According to r2SCAN+rVV10, the reaction O-SnCl3* + H2O → O-SnCl2(OH)* + HCl (co-reactant's ligand exchange; following O-H* + SnCl4 → O-SnCl3* + HCl; the grafted Sn is bonded to one O and one OH of the surface) on hydroxylated rutile-SnO2(110) carrying 4.7 terminal OH nm⁻² and 4.7 bridging OH nm⁻² (1.29 nm² cell) (remark: sensitive to the slab's thickness) has a length of the new Sn-O bond in the product of 1.96 Å.